rev-vdW-DF2 predicts that Ta(CH₃)Cl₂(ads) → TaCl₂(ads) + CH₃(ads) on ε-TaN(101̄1) (N termination) (remark: this method puts whole depositions too far uphill) has a reaction energy (each species adsorbed separately) of -0.19 eV.

RPBE//rev-vdW-DF2 predicts that the reaction Al(CH3CH(CH2)CH3)2(hfac)* → Al(CH3CH(CH2)CH3)2* + hfac* on Al/Cu-terminated θ-CuAl2(101) (hfac: hexafluoroacetylacetonate) (remark: this method puts whole depositions too far uphill; the surface itself rearranges) has a reaction energy (each species adsorbed separately) of 0.58 eV.

RPBE//rev-vdW-DF2 predicts that loss of one I atom from adsorbed AlFI₂ to the surface, forming AlFI* and I*, on Al-terminated Ni₂Al₃(101̄1) (remark: this method puts whole depositions too far uphill) has a reaction energy (each species adsorbed separately) of -0.18 eV.

r2SCAN on r2SCAN+rVV10 geometries predicts that the reaction B-C + CH3OH → B-OCH3 + H-C of one molecule with one B-C bond in amorphous Si₂₈B₂₄N₅₄C₈H₁₀ cell representing SiBCN with 8 at.% H (mean of representative bonds, n = 3) (remark: the same calculation in r2SCAN+rVV10 missed its lab check on reaction energies; the glass is a bond-switching model; this glass's gap and easiest reactions may be those of defects; many such bonds gave no path) has a reaction energy (from the free gas and the empty glass, negative if favourable) of 1.08 eV.

r2SCAN+rVV10 gives the reaction F* + H* → HF(g) (recombinative desorption) at two bonded surface atoms (Ge-F and Ge-H) on H-covered Ge(110) surface, apart from the reacting sites (A = 1.36 nm² per surface cell) (remark: not checked against measurements) a reaction energy (to the separated products) of 1.83 eV, a reaction energy (to the adsorbed products, before desorption) of 1.47 eV and a desorption energy of the gaseous product of 0.35 eV.

RPBE//rev-vdW-DF2 predicts that N₂O* → NO* + N* on Ru(0001) with 1.9 nm⁻² of preadsorbed 1,3-cyclohexadiene (1.59 nm² cell, chd: 1,3-cyclohexadiene) (remark: not checked against measurements) has a reaction energy (each species adsorbed separately) of -1.88 eV.

rev-vdW-DF2 predicts that NH₂* → NH* + H* on Rh(100) (remark: not checked against measurements) has a reaction energy (each species adsorbed separately) of -0.17 eV.

r2SCAN+rVV10 gives the etch step *Mo + *NH2 + HF(g) → *Mo-F + NH3(g) (HF turning NH2 into NH3; once the site has reacted with 2 HF) on bare β-Mo2N(001) (1.44 nm² cell) (remark: not checked against measurements; its electronic state is in doubt; r2SCAN+rVV10's magnetism here may be an artefact; the surface is metastable, as it has a lower form) a reaction energy (from the separated reactants to the separated products) of 0.35 eV.

r2SCAN+rVV10 gives the reaction Al-O + HF → Al-F + H-O of one molecule with one Al-O bond in glassy LaAlO₃ (attack on Al with 4 O ligands, at one bond of length 1.76 Å selected for a low TS, leaving O attached to 1 Al and 3 La at 84°, 123° and 131° relative to the bond) (remark: this method missed its lab check on reaction energies; a learned potential made the glass; other bonds change too; the search is unsure in glasses with a metal; the molecule falls apart with no barrier; the attacked bond doesn't fully break) a reaction energy (from the free gas and the empty glass, negative if favourable) of -2.02 eV.

ωB97M-V//r2SCAN+rVV10 gives the ligand transfer F* + AlCl(CH3)2 → Cl* + AlF(CH3)2, which hands Cl to a top Zr atom (originally bonded to 5 F and 3 O; already with 1 Cl in place of as many F) on fluorinated (1̄11) surface of monoclinic ZrO₂ with 18.0 F atoms per nm² (surface area of 1.33 nm² per cell) (remark: not checked against measurements; the ligand ends on another atom; the starting surface has a lower form; the surface is metastable, as it has a lower form) a reaction energy (from the most strongly bound state found to the separated products) of 1.99 eV.

optB88-vdW//rev-vdW-DF2 predicts that the SiH₄* + F* -> SiH₃* + HF* step on the Si-terminated Mo₅Si₃(110) slab (remark: not checked against measurements) has a reaction energy (each species adsorbed separately) of 0.75 eV.

RPBE//r2SCAN+rVV10 predicts that the reaction CH3* → CH2* + H* (decomposition of an adsorbed fragment; the group's H moves to a surface N atom that is three or more bonds from its site, and its C atom bonds to a surface In atom that is two bonds from its site) at two bonded surface atoms (In-CH3 and N-H) on otherwise clean InN(11-20) (1.40 nm² cell) (remark: not checked against measurements) has a reaction energy of 0.90 eV and a reaction energy (to the product, at the best site found) of -0.46 eV.